Calculated properties

Within LDA, Cd8Zn2S2Te5Se3 (C2, monoclinic) is found to have a calculated band gap of 0.5 eV.

Within r2SCAN, a Li dopant on a Cu site (Li_Cu) (4-fold site) in La2PdCu3As4 (C222, orthorhombic) (1 of 9 replaced) is found to have a cell length c of 9.864 Å, an average distance from the dopant site to its 4 nearest neighbors of 2.621 Å and a ΔV/V (per-atom volumes) of 0.405 %.

Within optPBE-vdW, an Au dopant on a Pd site (Au_Pd) (site 3 of 3) in Ti4Pd5Zn (P4/mmm, tetragonal) (1 of 20 replaced) (remark: doubtful: it includes the strain energy of another functional's geometry) is found to have a substitution energy of 0.5 eV.

A P dopant on an As site (P_As) in CaNi2SiAs (I4mm, tetragonal) (1 of 5 replaced) was studied in PET-OMat-S (machine-learned potential), where its substitution energy equals -0.5 eV.

A (11-20)-oriented surface of Mg4IrPdIn2 (P-6m2, hexagonal) (6.9 Å thin film) was studied in PBEsol, where its WF equals 4.1 eV.

RbNa2Bi (Fm-3m) was studied in PBEsol, where its calculated band gap equals 0.0 eV.

An Au dopant on an Al site (Au_Al) in TiSi2-type RuAl2 (1 of 16 replaced) was studied in HSE06 (remark: doubtful: it includes the strain energy of another functional's geometry), where its substitution energy equals 2.6 eV.

Within r2SCAN, a (100)-oriented surface of Ag4Cu (I4/m, tetragonal) (9.5 Å thin film) (remark: doubtful) is found to have a DOS within ~0.2 eV of EF of 0.258 states/eV per atom.